Simulation summary

Within GGA-PBEsol, the Nb-W compound Nb3W5 (Im-3m, #229) (-3.6% (001) biaxial strain, out-of-plane dimension fixed) is found to have a density of states within about 0.2 eV of the Fermi level of 0.435 states/eV per atom, an energy relative to the unstrained cell of 89.38 meV/atom and a mean in-plane stress, positive in tension of -26.67 GPa.